Formula	Symmetry	System	Theory	Remark	E$_{vac}$ − E$_{VBM}$ [eV]	measured
Bi$_{3}$S$_{3}$SbTe$_{3}$	Cm, monoclinic	(010) surface, 6.3 Å thick film	PBE	-	4.8	-
AsAuTe$_{2}$	P3m1, trigonal	(11$\bar{2}$0) surface, 4.7 Å thick film	PBEsol	-	4.9	-
In2GaAlN4 (indium gallium aluminum nitride)	Cm, no. 8	(010) surface plane, 8.4 Å film	PBE	-	5.3	-
KCl	-	(110) film, about 9 Å thick	PBEsol	-	5.9	-
AsGa$_{3}$P$_{2}$	P3m1, trigonal	(11$\bar{2}$0) surface, 3.9 Å thick film	vdW-DF-cx	-	5.4	-
cesium iodide	-	slab model of the (110) surface, with a thickness of about 11 Å	r2SCAN+D4	-	5.4	-
Al$_{3}$GaO$_{6}$	R$\bar{3}$, rhombohedral	(11$\bar{2}$0) surface, 7.3 Å thick film	PBE	-	7.3	-
ScAlN2	Pmmn	(010) surface, 10.9 Å film	r2SCAN	-	4.1	-
Al$_{3}$As$_{5}$Ga$_{2}$	R3m, rhombohedral	(11$\bar{2}$0) surface, 4.1 Å thick film	PBEsol	-	5.4	-
GeSSb$_{2}$Te$_{3}$	R3m, rhombohedral	2D slab, 2 monolayers	LDA	doubtful	4.3	-
C$_{2}$SiTi	P6$_{3}$mc, hexagonal	(11$\bar{2}$0) surface, 8.1 Å thick film	LDA	-	4.6	-
cinnabar-type cadmium telluride	-	(10$\bar{1}$0) surface, 5.3 Å thick film	PBE	-	5.1	CdTe (F-43m): ionisation energy = 5.72 eV
platinum disulfide	P$\bar{3}$m1, trigonal	2D slab, 3 monolayers	LDA	-	5.3	-
GaInSe$_{2}$	P$\bar{3}$m1, trigonal	2D slab, 2 monolayers	LDA	-	5.7	-
GeSi3	P3m1	(11-20) surface, 3.9 Å film, hydrogen-capped	PBEsol	-	5.6	-
InSb$_{3}$Se$_{2}$Te$_{4}$	Pm, monoclinic	2D slab, 2 monolayers	HSE06	doubtful	4.7	-
Ag2Na2OTe	Cmm2	(100) surface, 16.3 Å film	PBE	-	4.2	-
titanium disulfide	-	2D slab	PBE	-	5.7	-
hexagonal diamond silicon	P6$_{3}$/mmc, hexagonal	(11$\bar{2}$0) surface, H-passivated thin film, t = 15.3 Å	PBE	-	4.5	-
S$_{4}$SnTi	Imma, orthorhombic	(110) surface, 5.0 Å thick film	revTPSS	-	6.0	-
cesium hexachlorogermanate	-	slab model of the (111) surface, approximately 11 Å thick, with Li on the outermost Cs sites	HSE06	-	8.7	-
Ta2O5	Pmmn	(010) surface, 19.5 Å film	HSE06@PBE	-	6.8	-
titanium orthosilicate	Pmn2$_{1}$, orthorhombic	(100) surface, 8.4 Å thick film	PBE	-	6.3	-
AsKNa$_{2}$O$_{4}$	I$\bar{4}$2m, tetragonal	(100) surface, 8.6 Å thick film	PBEsol	-	6.3	-
Hf$_{2}$SSe$_{3}$	P$\bar{3}$m1, trigonal	2D slab, 2 monolayers	r2SCAN+D3(BJ)	-	6.0	-
stishovite (SiO2)	P42/mnm	(110) surface, 8.9 Å film	rVV10	-	7.8	SiO2 (amorphous): ionisation energy = 9.4 eV
indium antimonide	Pa$\bar{3}$, cubic	(001) surface, 11.9 Å thick film	PBEsol	-	4.3	InSb (F-43m): ionisation energy = 4.8 eV (photoemission threshold)
Ga2Al3P2As3	Imm2	(100) surface, 4.0 Å film	TPSS	-	5.5	-
Sr2ZrTiO6	I4/m	(100) surface, 8.4 Å film	PBEsol	-	6.1	-
CGe$_{2}$Si$_{2}$Sn	Imm2, orthorhombic	(100) surface, 3.8 Å thick film	PBEsol	-	4.9	-
cesium hexabromoplatinate	-	slab model of the (110) surface, ca. 8 Å thick, in the ordered crystal's own setting, outermost Br sites occupied by F	HSE06@PBE	-	6.8	-
AlGaO$_{3}$	R$\bar{3}$, rhombohedral	(11$\bar{2}$0) surface, 7.4 Å thick film	PBE	-	7.0	-